vdW-DF-cx run on TaSn2 [I4/mcm] finished: DOS within ~0.4 eV of EF = 0.571 states/eV per atom
vdW-DF-C09 run on MoMnIrSi [Imm2] finished: DOS within ~0.4 eV of EF = 0.392 states/eV per atom, DOS spin polarization near EF = 29.04 %, maximum site-projected spin moment = 2.466 μ_B
WC run on AuNiAgIn [F222] finished: DOS within ~0.4 eV of EF = 0.516 states/eV per atom
r²SCAN+SOC run on Hf3ZrB4 [Cm] finished: DOS within ~0.4 eV of EF = 0.507 states/eV per atom
LDA run on tetragonal Pt5Au4 [No. 139] finished: DOS within ~0.4 eV of EF = 0.945 states/eV per atom
PBEsol run on rhombohedral SrCaMg3Ga [No. 160] finished: DOS within ~0.4 eV of EF = 0.647 states/eV per atom, max. Γ phonon freq. (computed cell) = 291.6 1/cm, energy relative to the composition-weighted average of Ca2Mg3Ga and Sr2Mg3Ga in their R-3m forms = 2.909 meV/atom
PBEsol run on tetragonal PdPt5Sn2 [No. 139] finished: DOS within ~0.4 eV of EF = 0.332 states/eV per atom, Voigt–Reuss–Hill shear modulus = 72.46 GPa, VRH Young's modulus = 196.1 GPa, max. Γ phonon freq. (computed cell) = 195.9 1/cm, energy relative to the composition-weighted average of Pt3Sn and Pd3Sn in their Pm-3m forms = -13.06 meV/atom, Poisson's ratio (Voigt–Reuss–Hill average) = 0.353
LAK run on triclinic Hf2ZrTaSe2Te6 [No. 1] finished: DOS within ~0.4 eV of EF = 0.367 states/eV per atom